Computed values

Q: What does DFT (PBEsol) give for a CuInP2S6-type monolayer of AgBiP2Se6 in its polar form (the polar form is taken with its dipole pointing up, in an applied vertical field D/ε0, positive upward, atoms held fixed, steps are vacuum above minus below, without the applied field's own drop) (remark: not checked against measurements)?
A: The potential jump in a -2 V/nm applied perpendicular field is -926.8 mV, the potential jump in a -1 V/nm applied perpendicular field is -366.9 mV, the potential jump in a -0.4 V/nm applied perpendicular field is -30.9 mV, the potential jump in a 0 V/nm applied perpendicular field is 193.0 mV, the potential jump in a 0.4 V/nm applied perpendicular field is 416.9 mV and the potential jump in a 1 V/nm applied perpendicular field is 752.8 mV.